{"formula": "amorphous Al₂O₃ bearing 7.2 fluorine atoms per square nanometer", "case": "surface Al atom (bonded to F and 4 O, and to S of the adsorbate; 1.7 Å below the adsorbate-free surface's top heavy atom) beside intact adsorbed EtSH, surface coverage 0.90 nm⁻²", "xc": "PBEsol ΔSCF on r2SCAN+rVV10 geometries", "remark": "its lab check passed, but had no case like this; one small patch, and a learned potential made the glass; the surface is metastable, as it has a lower form; a bond of the surface opens", "Al 2p3/2 binding energy shift relative to the substrate peak [eV]": 0.34}